Computed values

Task: estimate the GGA-PBEsol result for a neutral Ta vacancy (V_Ta) in TaFeB4 (tantalum iron boride) [P6/mmm, no. 191] (cell size N_atoms = 24).
Answer: average outward displacement of the defect's nearest neighbors -0.049 Å and largest host-atom relaxation distance 0.050 Å

Task: estimate the GGA-PBEsol result for a neutral Mg vacancy (Vac_Mg) (4-fold site) in MgV2O4 (magnesium vanadium oxide) [R3m, no. 160] (cell size N_atoms = 28).
Answer: average outward displacement of the defect's nearest neighbors 0.082 Å and largest host-atom relaxation distance 0.172 Å

Task: estimate the r2SCAN meta-GGA result for a neutral P vacancy (V_P) in BaGeP2 [I-42d, no. 122] (cell size N_atoms = 32).
Answer: average outward displacement of the defect's nearest neighbors -0.129 Å and largest host-atom relaxation distance 0.306 Å

Q: What does r2SCAN meta-GGA give for a neutral N vacancy (V_N) (site 2 of 4) in NbW2AlN4 (niobium tungsten aluminum nitride) [Pm, no. 6] (cell size N_atoms = 32)?
A: The average outward displacement of the defect's nearest neighbors is -0.110 Å and the largest host-atom relaxation distance is 0.509 Å.

Task: estimate the r2SCAN+rVV10 result for a neutral Pt-on-Se antisite (site 2 of 3) in PtSSe [P3m1] (36-atom cell).
Answer: average outward displacement of the defect's nearest neighbors -0.138 Å and largest host-atom relaxation distance 0.283 Å

Task: estimate the HSE06 hybrid DFT result for a neutral F vacancy (V_F) (site 1 of 3) in KFeAgF6 (potassium iron silver fluoride) [C2, no. 5] (cell size N_atoms = 27) (remark: doubtful: the result may have an error that comes from the set-up or the analysis).
Answer: average outward displacement of the defect's nearest neighbors 0.295 Å

Q: What does r2SCAN meta-GGA give for a neutral Zr vacancy in Zr2TiIn [P4/mmm] (32-atom cell)?
A: The average outward displacement of the defect's nearest neighbors is -0.030 Å and the largest host-atom relaxation distance is 0.069 Å.

Q: What does r2SCAN meta-GGA give for a neutral Al vacancy (V_Al) (next to 8 Al and 4 Mo) in Mo2RuAl5 intermetallic [P4/mmm, no. 123] (cell size N_atoms = 32)?
A: The average outward displacement of the defect's nearest neighbors is -0.013 Å and the largest host-atom relaxation distance is 0.081 Å.

Q: What does HSE06 hybrid DFT give for a neutral Sc antisite on the La site (Sc_La) in lanthanum scandium oxide [P21/m, no. 11] (cell size N_atoms = 30)?
A: The average outward displacement of the defect's nearest neighbors is -0.046 Å and the largest host-atom relaxation distance is 0.496 Å.

Q: What does r2SCAN meta-GGA give for a neutral Zr vacancy (V_Zr) in Ra2ZrSnO6 (radium zirconium tin oxide) [Fm-3m, no. 225] (cell size N_atoms = 40)?
A: The average outward displacement of the defect's nearest neighbors is 0.119 Å and the largest host-atom relaxation distance is 0.141 Å.

Task: estimate the r2SCAN meta-GGA result for a neutral Ga vacancy in SrPtGa [P-6m2] (24-atom cell).
Answer: average outward displacement of the defect's nearest neighbors 0.096 Å and largest host-atom relaxation distance 0.096 Å

Q: What does r2SCAN meta-GGA give for a neutral Pd antisite on the Ge site (Pd_Ge) in BaPd2Ge (barium palladium germanide) [P63/mmc, no. 194] (cell size N_atoms = 32)?
A: The average outward displacement of the defect's nearest neighbors is 0.051 Å and the largest host-atom relaxation distance is 0.058 Å.